Calculated properties

a free film of θ (C2/m) Al2O3, with water at a chemical potential of -1.0 eV from a free molecule's energy at 0 K, from bulk and surface energies alone | r2SCAN on r2SCAN+rVV10 geometries (remark: the same calculation in r2SCAN+rVV10 missed its lab check; rough under about 2 nm) | thickness below which it is more stable than the α (corundum, R-3c) phase (at that phase's density): 1.5 nm